First-principles data

According to RPBE//rev-vdW-DF2, the H-transfer step from adsorbed CH2 to the Ru(10-11) surface, CH2* → CH* + H* (remark: not checked against measurements) has a reaction energy (each species adsorbed separately) of -0.84 eV.

At the CCSD(T)//ωB97X-D3(BJ) level, the dissociative attachment of a free electron to MoCl3Br2 (gas phase, products MoCl3Br⁻ and Br) (remark: not checked against measurements; a large triples correction) shows a thermochemical threshold energy at 0 K of -1.57 eV.

At the HSE06 (partly with r2SCAN force constants) + T-matrix and Boltzmann transport level, Be-site Zn in wurtzite BeO [P6_3mc] (1×10²⁰ cm⁻³ of defects in the -2 charge state, neglecting phonon-carrier scattering) (remark: the same calculation in r2SCAN missed its lab check on dopants that give free carriers; the defect's scattering is probably a little low) shows a lattice thermal conductivity at 300 K (perpendicular to c) of 110 W/(m K) and a lattice thermal conductivity at 300 K (along c) of 113 W/(m K).

At the PBEsol (partly with r2SCAN force constants) + T-matrix and Boltzmann transport level, Zn-site Mo in ZnO (1×10²⁰ cm⁻³ of defects in the +4 charge state, neglecting phonon-carrier scattering) (remark: the same calculation in r2SCAN missed its lab check on dopants that give free carriers; the defect's scattering is probably a little low; the change in the bonds probably reaches beyond the atoms calculated; the longest shear waves are probably too slow; rough, as a distortion around the defect is nearly unstable) shows a mean phonon-defect scattering rate (0.5 THz) of 0.63 ns⁻¹ and a mean phonon-defect scattering rate (1 THz) of 7.2 ns⁻¹.

At the rev-vdW-DF2 level, adsorbed cyclo[CH2CH2CH2CH2CH2] on the Ni-terminated δ-Ni2Si(100) surface (axes b < a < c) shows a longest C-C bond length within the adsorbate of 1.55 Å.

According to r2SCAN, As on Si's site next to N on O's site in α-quartz SiO2 [P3221] (charge +1, C1 symmetry, atom: the defect's N, with 1 Si and 1 As as neighbours) has an on-site force constant (stiffest axis, with all other atoms held) of 40.7 eV/Å², an on-site force constant (middle axis, with all other atoms held) of 10.1 eV/Å² and an on-site force constant (softest axis, with all other atoms held) of 3.82 eV/Å².

According to r2SCAN+rVV10, a free-standing (112) slab of tetragonal (P42/nmc) HfO2 with 8 cation layers (clean surfaces, biaxial strain ε = -3%, indices of the 3.6 × 3.6 × 5.2 Å bulk cell) (remark: not checked against measurements; it may have no barrier to the lower form; only metastable; the k-mesh can miss a band edge) has an electron affinity (from the bulk band edge, mean of both faces) of 2.10 eV.

At the PBE0-D3(BJ)/SMD//B3LYP-D4 with no outer waters level, the aqueous equilibrium [YF2(H2O)6]⁺ + F⁻ ⇌ [YF3(H2O)4] + 2 H2O (remark: the same calculation in ωB97M-V/SMD missed its lab check; the method's mean absolute error on like measurements is 8.8 log units) shows a log10 of the binding constant at 25 °C of 15.8.

According to HSE06-D3(BJ)//r2SCAN+rVV10, the reaction Ge2H6(g) → GeH3* + GeH3* (dissociative adsorption; GeH3 goes to the Si atom and GeH3 to the Sn atom) at the two atoms of one dimer (bare Si and bare Sn) on otherwise H-covered Si(001)-2×1 (2.36 nm² cell) (remark: not checked against measurements) has an adsorption energy before reaction (negative if bound) of -0.80 eV and a reaction energy (from the separated reactants to the product) of -2.38 eV.

At the HISS level, N on O's site with added F near the interface of amorphous Al2O3 on amorphous InGaZnO4 (2.5 Å into the amorphous InGaZnO4 from interface 1) (remark: one site in one model; the glass itself may hold the carrier; includes a wider rearrangement of the stack; an unsure charge correction; the same calculation in HSE06 missed its lab check) shows a transition level above valence band of amorphous InGaZnO4 (+1/-2) of 2.62 eV.

At the r2SCAN level, an O atom (bonded to 4 In; 3.58 Å from the defect) at interstitial H (charge -1; as a hydroxyl; nearest metals In at 2.6 Å, In at 2.7 Å, In at 2.8 Å, In at 2.9 Å and In at 3.0 Å) in amorphous In2O3 (remark: such values missed their lab check; a learned potential made the glass; metals trap two of the electrons, and in HSE06 such forms are almost never as stable as charge +1; includes a lasting rearrangement of the glass) shows a quadrupole coupling C_Q of ¹⁷O of 1.96 MHz and a field-gradient asymmetry η of 0.27.

According to LDA, Mg-substituted wurtzite ZnO (58.3% cation-site substitution) (σ = 0, Mg28Zn20O48 SQS (one configuration), lowest path found for P reversal of 48 f.u., no constraint on the path) (remark: not checked against measurements; its saddle is one of uniform reversal) has a switching barrier of 22.8 meV per formula unit.

At the HSE06 on r2SCAN geometries level, an H atom (neighbours Zn at 1.64 Å (which has 3 O), Zn at 1.73 Å (3 O); nearest O at 2.76 and 2.88 Å) at an O vacancy holding one H (charge 0; as H on metal; the missing O was bonded to 1 In and 2 Zn; nearest metals Zn at 1.8 Å, Zn at 1.8 Å, In at 2.6 Å, Ga at 3.3 Å and Ga at 3.7 Å) in amorphous In-Ga-Zn oxide (In:Ga:Zn = 1:2:1) (remark: not checked against measurements; a learned potential made the glass; this form is never the stable one in HSE06) shows an isotropic ¹H hyperfine coupling of 35.9 MHz, a principal ¹H hyperfine value (smallest in size) of 31.6 MHz, a principal ¹H hyperfine value (middle in size) of 32.1 MHz and a principal ¹H hyperfine value (largest in size) of 44.0 MHz.

At the ωB97X-D3(BJ) level, gaseous SnH2(SiH3)⁺ (singlet, cation of: dihydrido(silyl)tin) shows a Sn-H distance (center to ligand) of 1.691 Å, a Sn-Si distance of 2.560 Å, a H-Sn-H angle of 111 degrees, a smallest H-Sn-Si angle of 124 degrees and a largest H-Sn-Si angle of 125 degrees.

At the rev-vdW-DF2 level, an ordered monolayer of the alkene C6H12 (Si-H* + R-CH=CH2 → Si-CH2CH2R*, R = butyl) on (2×1) phase of H on Si(100) with all dimers doubly occupied (one H per dimer atom) (3.38 molecules/nm², 2 per cell) (remark: this kind of calculation missed its lab check; such changes were mostly too negative) shows a change in work function on coating (the step in the vacuum level, with no band bending) of -0.70 eV.

According to LAK on r2SCAN geometries, an O atom (neighbours Ga at 1.89 Å (which has 4 O), Zn at 2.07 Å (5 O), In at 2.18 Å (5 O), In at 2.34 Å (6 O); H at 2.25 Å; 2.25 Å from the defect) at interstitial H (charge 0; as H on metal; nearest metals Zn at 1.8 Å, In at 2.4 Å, Zn at 2.5 Å, In at 2.9 Å and Ga at 3.2 Å) in low-density amorphous InGaZnO4 (5.53 g/cm³) (remark: a learned potential made the glass; this form is never the stable one in HSE06) has an isotropic ¹⁷O hyperfine coupling of -54.3 MHz, a principal ¹⁷O hyperfine value (smallest in size) of -41.4 MHz, a principal ¹⁷O hyperfine value (middle in size) of -41.7 MHz and a principal ¹⁷O hyperfine value (largest in size) of -79.8 MHz.

According to PBEsol on rescaled r2SCAN geometries, the Mo_Cu + C_i defect complex in cubic Cu [Fm-3m] (4.09 Å pair in a 108-site cell, 1 host atom common to both first shells, C–Cu coordination number 6) (remark: not checked against measurements) has a binding energy (positive if they attract) of 0.033 eV.

According to LAK, D022 TaNi3 [I4/mmm] (r2SCAN structure) has a ballistic conductance per area (across the (001) plane) of 0.545 ×10¹⁵ S/m², a ballistic conductance per area (across the (100) plane) of 0.519 ×10¹⁵ S/m², a ballistic conductance per area (across the (110) plane) of 0.565 ×10¹⁵ S/m², a ballistic conductance per area (across the (101) plane) of 0.531 ×10¹⁵ S/m² and a ballistic conductance per area (across the (111) plane) of 0.568 ×10¹⁵ S/m².

According to LAK, Heusler LuCu2In [Fm-3m] (r2SCAN structure) has a ballistic conductance per area (across the (001) plane) of 0.507 ×10¹⁵ S/m², a ballistic conductance per area (across the (110) plane) of 0.519 ×10¹⁵ S/m² and a ballistic conductance per area (across the (111) plane) of 0.555 ×10¹⁵ S/m².

According to HISS, an O vacancy near the interface of SiO2 on relaxed Si0.25Ge0.75(001) (0.1 Å into the Si0.25Ge0.75 from interface 1, total charge 0, reaction: Si-Si + H2 → Si-H + H-Si) (remark: one path at one site in one model; not checked against measurements) has an energy of the transition state relative to the neutral site alone and H2 in the gas of 2.42 eV and an energy of the final state relative to the neutral site alone and H2 in the gas of 0.44 eV.

According to r2SCAN, P at the bcc Mo Σ3(110) twist grain boundary (A = 0.84 nm² per solute) (remark: not checked against measurements) has a free-surface segregation energy from a substitutional site in bulk Mo (negative if bound) (solute at its most stable site on either fracture surface) of -2.46 eV.

At the r2SCAN+rVV10 level, GeCl4 on unpassivated, bare W(110) (coverage 0.88 per nm², reacted: split into GeCl (on W) and 3 × Cl (on W), 3 Ge-Cl bonds opened) shows a shortest bond from adsorbate Ge to surface W of 2.48 Å and a shortest bond from adsorbate Cl to surface W of 2.44 Å.

According to r2SCAN + Boltzmann transport, TiN/RuSi(110) interface with a thin melt-quenched TiN layer on CsCl-type RuSi (layer with 44 atoms nm⁻², mean of 2 structures, cell cross-section 96 Å²) (remark: this method missed its lab check on pure metals; a learned potential made the layer; so thin a layer can crystallize, which makes the result depend on the cell; a wider cell would probably scatter more) has a diffuseness 1 - p of electron scattering (share of drift momentum lost, 0 if specular) of 0.522, an added resistivity times thickness per surface of a thick film (averaged over current directions) of 17.13 μΩ cm nm, an added resistivity times thickness per surface of a thick film (current along [001]) of 13.68 μΩ cm nm and an added resistivity times thickness per surface of a thick film (current along [1-10]) of 20.71 μΩ cm nm.

At the HSE06 level, hexagonal Nb3Bi2S6 [P6_3/mcm] (at the r2SCAN equilibrium geometry) shows a mean Fermi velocity of 4.93 ×10⁵ m/s.